Task: estimate the DFT-PBEsol result for Mn replacing Cu at the coincident-site interface formed by Al-terminated θ-CuAl₂(001) and N-terminated WC-type TaN(0001) (one solute atom per 1.08 nm², matched at 3:15 surface cells, rotated by 15°, TaN strained by 0.1% and -3.7%) (remark: not checked against measurements; an idealized interface, with no sites tried inside the TaN).
Answer: segregation energy from a substitutional site in bulk CuAl2 (negative if bound) (most stable site) -0.20 eV

Task: estimate the DFT-r2SCAN result for θ-CuAl₂ with Zr substituted on Cu sites at the (101)[010] symmetric tilt grain boundary (substituting for Cu 1.2 Å from the boundary plane, one solute atom per 0.92 nm²) (remark: not checked against measurements; a lower structure of the clean boundary exists; may depend strongly on the coverage; it has split into two defects; the solute relaxes over 1 Å off that site).
Answer: segregation energy from a substitutional site in bulk CuAl2 (negative if bound) -1.36 eV

Q: What does DFT-r2SCAN give for Sn-for-Al substitution at the coincidence-site-lattice interface of θ-CuAl₂(001) (Al-terminated) and TiN(001) (one solute atom per 0.72 nm², matched at 1:4 surface cells, rotated by 0°, TiN strained by 0.3% and 0.3%) (remark: not checked against measurements; an idealized interface, with no sites tried inside the TiN; the solute relaxes over 1 Å off that site)?
A: The segregation energy from a substitutional site in bulk CuAl2 (negative if bound) (most stable site) is 0.16 eV.